First-principles data

Q: What does r2SCAN give for InPt7Ca2P3 (I-4m2)?
A: The formation energy per atom is -1.0 eV per atom.

Q: What does r2SCAN+rVV10 give for Fe2Ba3O6 (I4/mmm)?
A: The formation energy per atom is -2.5 eV per atom.

Task: estimate the r2SCAN result for TiSi29N40 (Pm).
Answer: formation energy per atom -1.3 eV per atom

Q: What does r2SCAN give for VBi8Si7O28 (P1)?
A: The formation energy per atom is -2.2 eV per atom.